Simulation summary

formula & symmetry & case & method & remark & result \\
\hline
perovskite SrTiO3 with 1 Ba for Sr and 1 Hf for Ti in 8 formula units & - & one quasi-random cell, stress-free, space group R3 & r2SCAN+rVV10 & not checked against measurements & mean bond length of Hf 2.048 Å; shortest bond of Hf 2.041 Å; effective coordination number of Hf 6; largest displacement of Hf from its ideal site 0.03 Å; largest displacement of O from its ideal site 0.26 Å \\
P_Si associated with H near the interface between SiO₂ and Si(001), model 3 & - & at a depth of 7.7 Å in the Si from interface 1 & HISS & one site in one model; not checked against measurements & binding energy (positive if bound) relative to a free H atom (charge +1 before and after) 0.60 eV \\
hydroxylated α-Al2O3(0001), with 15.3 bridging OH per nm² & - & surface O atom (bonded to H and 2 Al, and to Al of the adsorbate; donating 2 H bonds to O; 0.1 Å above the adsorbate-free surface's top heavy atom) beside the adsorbed product of the step O-H* + AlH3(NEtMe2) → O-AlH2(NEtMe2)* + H2, coverage 0.73 per nm² & r2SCAN+rVV10 & the product may have lower forms & bond length O-H 0.98 Å; shortest bond length O-Al 1.86 Å; longest bond length O-Al 2.05 Å; bond length O-Al (to the adsorbate) 2.02 Å; shortest hydrogen-bond length from H to its acceptor (donated to O) 1.90 Å \\
Sc at the coincidence interface of Cu(111) with β-Si3N4(0001) & - & most stable site, one solute atom per 0.50 nm², matched at 9:1 surface cells, rotated by 0°, Si3N4 strained by -0.3% and -0.3% & r²SCAN & an idealized interface, with no sites tried inside the Si3N4 & shortest Sc-N distance from the solute 2.11 Å; shortest Sc-Cu distance from the solute 2.60 Å; shortest Sc-Si distance from the solute 2.88 Å; Bader charge of the Sc solute 1.71 e; Hirshfeld magnetic moment of the Sc solute 0.00 μB; Voronoi volume of the Sc solute 13.7 Å³ \\
o-hafnium oxide & Pca2₁, orthorhombic & substitutional In impurity at the Hf site, net spin moment: 2 μB for charge +1, 1 μB for charge 0 & DD-r2SCAN + one-dimensional multiphonon theory with HSE06 coupling & the same atoms are lower as another defect; from an extrapolated curve; near or past the s-wave limit, so it only shows fast capture; such values missed their lab check badly, and real capture can be far faster & direct multiphonon capture cross-section at 300 K (hole capture at charge 0) 2.2e-14 cm² \\
the reaction MoO2Br2* + SiI3* → MoO2Br* + SiBrI3* on Si-terminated Mo5Si3(110) & - & - & rev-vdW-DF2 & this method missed its lab check; close to its periodic image, so may depend on the cell's size; the barrier may be far too high, as the top wasn't joined to the reactant; no saddle, as the path falls straight to the products & energy of the proposed path's top above the separately adsorbed reactants 0.61 eV \\
amorphous-phase Ga₂O₃ & - & Ga atom (bonded to 5 O at 1.87 to 1.98 Å) (the lower in coupling of 2 such), defect-free, melt-quenched sample 6 & HSE06 on r2SCAN geometries & such values missed their lab check; a learned potential made the glass & quadrupole coupling C_Q of ⁷¹Ga -15.5 MHz \\
surface reaction CH₃CH₂OH_ads → CH₃CHOH_ads + H_ads on Ru(0001) with 11.8 × 10¹⁴ cm⁻² of preadsorbed F & - & cell cross-section 1.02 nm^2 & harmonic transition-state theory on optB88-vdW//rev-vdW-DF2 & the same calculation in rev-vdW-DF2 missed its lab check on clean surfaces' barriers; includes a transfer of charge that depends on the cell, and is probably overstated & log10 of the backward rate constant in s⁻¹ (300 °C, per site at unit coverages) -1.6 \\
conversion of HOCl and SiH(SiH₃)₂(OSiH₃) to HCl and Si(OH)(SiH₃)₂(OSiH₃) in an aqueous medium & - & purely implicit solvation in pure water, undissociated molecules at 1 M & ωB97M-V/SMD//B3LYP-D4 & checked against only a few measurements & Gibbs energy of reaction at 25 °C -346.2 kJ/mol; electronic energy of reaction -353.6 kJ/mol \\
bilayer of GaSe-type GaInS2 (S-Ga-In-S from the bottom) on GaSe in AbbA CaaC stacking & - & site letters run upward, cations lowercase and anions uppercase, layers constrained to equal in-plane lattice constants & r2SCAN+rVV10 & not checked against measurements & energy relative to AbbA BccB stacking 0.72 meV per unit cell; interlayer spacing between the facing atomic planes 3.224 Å; electrostatic potential step (vacuum above minus below) -390.9 mV; interlayer shear mode of rigid layers 14.1 cm-1; interlayer breathing mode of rigid layers 26.0 cm-1; electron transfer from the lower layer to the upper 0.09 ×10¹² cm⁻² \\
amorphous In-Ga-Zn oxide (In:Ga:Zn = 3:1:2) & - & In atom (bonded to 5 O; 3.25 Å from the defect) at an O vacancy holding two H (charge +2; as one H on metal and a hydroxyl; the missing O was bonded to 1 In and 2 Zn; nearest metals Zn at 1.9 Å, Zn at 2.0 Å, In at 2.1 Å, In at 3.3 Å and Ga at 3.4 Å) & r²SCAN & not checked against measurements; a learned potential made the glass; without the cell's charged background, about 0.2 eV higher per unit of positive charge; with the core hole its sign may differ & initial-state In 1s binding-energy shift (relative to its element's mean in the defect-free film) 0.46 eV; initial-state In 1s binding-energy shift (relative to the same atom without the defect) 0.06 eV \\
polar Pca2₁ phase of HfO₂ with 6.25 cat.% La and compensating vacancies on 1.56% of O sites & - & biaxially strained (-2%) (001) film, single Hf₃₀La₂O₆₃ SQS, coherent polarization reversal, O-crossing path through Pbcm (cation planes traversed) & r2SCAN+rVV10 & - & mean travel of the anions relative to the cations 0.682 Å; effective charge of an anion over its travel -1.99 e \\
rutile titanium dioxide & - & substitutional Os impurity at the Ti site, charge +2, spin 1, about C2h symmetry, nucleus: Ti with 6 O at 1.92 to 2.01 Å, 3.6 Å from the atom with the most spin, mean of 2 alike & r2SCAN on HSE06 geometries & hardly checked against measurements for such a metal; in a test radical the isotropic part was over 25% off the all-electron value & isotropic ⁴⁷Ti hyperfine coupling a -1.36 MHz; axial ⁴⁷Ti hyperfine coupling b (A∥ = a + 2b) -0.23 MHz \\
COOH adsorbate on Rh(111) precovered with acetylacetonate (acac) at an areal density of 1.3 nm⁻² & - & 1.57 nm² cell, acac: acetylacetonate & rev-vdW-DF2 & - & shortest bond from adsorbate O to surface Rh 2.17 Å; shortest bond from adsorbate C to surface Rh 1.98 Å; longest O-C bond length within the adsorbate 1.32 Å; O-H bond length within the adsorbate 1.00 Å \\
amorphous In-Zn-O with In:Zn = 5:1 & - & In atom (bonded to 5 O; 4.00 Å from the defect) at an O vacancy (charge +2; the missing O was bonded to 3 In; nearest metals In at 1.9 Å, In at 2.0 Å, In at 2.2 Å, In at 3.7 Å and In at 3.9 Å) & r²SCAN & not checked against measurements; a learned potential made the glass; without the cell's charged background, about 0.2 eV higher per unit of positive charge; with the core hole its sign may differ & initial-state In 1s binding-energy shift (relative to its element's mean in the defect-free film) -0.12 eV; initial-state In 1s binding-energy shift (relative to the same atom without the defect) 0.15 eV \\
substitutional F on the O site in amorphous Ga-Zn-O (Ga:Zn = 1:2) & - & O site originally coordinated by Ga (1.77 Å) and two Zn (1.90 and 1.96 Å) & r²SCAN & a learned potential made the glass; not checked against measurements; one site in one model & reaction energy of filling the O vacancy (negative if favourable) (from ½F2, charge 0 when empty and +1 when filled, Fermi level at the conduction band minimum) -4.21 eV; reaction energy of filling the O vacancy (negative if favourable) (from ½F2, charge +2 when empty and +1 when filled, Fermi level at the conduction band minimum) -5.14 eV \\
MgF₂(110) surface & - & reaction Mg* + 2 F* + 2 NMe3(g) → Mg vacancy + MgF2(NMe3)2(g) at a top Mg atom (originally bonded to 5 F), 1.58 nm^2 surface supercell & rev-vdW-DF2//r2SCAN+rVV10 & not checked against measurements & overall reaction energy per atom removed 3.14 eV \\
amorphous In-Ga-O with In:Ga = 1:5 & - & O atom (bonded to 2 Ga at 1.78 to 1.80 Å), defect-free, melt-quenched sample 3 & HSE06 on r2SCAN geometries & such values missed their lab check; a learned potential made the glass & quadrupole coupling C_Q of ¹⁷O 4.71 MHz \\
the gas-phase addition WO2Cl2 + HF → WO(OH)Cl2F & - & - & r2SCAN-D4//ωB97X-D3(BJ) & not checked against measurements & reaction enthalpy at 298 K -74.9 kJ/mol \\
H-terminated diamond(100)-(2×1) with one H per dimer atom & - & etch step (*C)CH3 + H(g) → *C• + CH4(g) (H• breaking the last C-C back bond; once the site has reacted with 2 H2), 1.01 nm^2 surface supercell & r2SCAN+rVV10 & this method missed its lab check on barriers; semilocal DFT tends to lower or remove radicals' barriers & activation barrier (from the adsorbed state) 0.43 eV; transition-state energy (relative to the separated reactants) 0.33 eV; reverse barrier (from the adsorbed products) 4.48 eV; overall barrier (largest rise from any state to a later one, desorption included) 0.43 eV \\
zirconium silicate (ZrSiO₄) & I4₁/amd, tetragonal & Zn at an interstitial site & DD-RSH-CAM & this charge state isn't settled & distance from the Zn atom to its nearest neighbour, O (charge +2) 1.89 Å; distance from the Zn atom to its nearest neighbour, O (charge +1) 1.92 Å; distance from the Zn atom to its nearest neighbour, O (charge 0) 2.00 Å; distance from the Zn atom to its nearest neighbour, O (charge -1) 2.02 Å; distance from the Zn atom to its nearest neighbour, O (charge -2) 1.92 Å; distance from the Zn atom to its nearest neighbour, Si (charge -4) 2.36 Å \\
TS for gas-phase activation of HF by Rh(CH₂CHCH₂)(CO)₂ via oxidative addition to form RhH(CH₂CHCH₂)F(CO)₂ & - & singlet PES & ωB97X-D3(BJ) & - & magnitude of the imaginary frequency 1022 cm-1; total Hirshfeld charge on the first reactant's atoms 0.31 e \\
antiferrodistortive strontium titanate & - & substitutional Hg impurity at the Ti site, spin state with total moment 0 μB for defect charge 0 and 1 μB for defect charge -1, metastable form of the defect at charge 0 & r2SCAN + one-dimensional multiphonon theory with HSE06 coupling & one charge is never the lowest (negative U); depends on the cell's size; may include a distortion of the host itself; other routes probably dominate; such values missed their lab check badly, and real capture can be far faster & direct multiphonon capture cross-section at 300 K (hole capture at charge -1) 3e-15 cm² \\
amorphous In-Ga-Zn-O (In:Ga:Zn = 2:1:3) & - & O atom (bonded to 1 Ga and 3 Zn at 1.81 to 2.13 Å), defect-free, melt-quenched sample 5 & r²SCAN & such values missed their lab check; a learned potential made the glass & quadrupole coupling C_Q of ¹⁷O 4.15 MHz; field-gradient asymmetry η 0.87 \\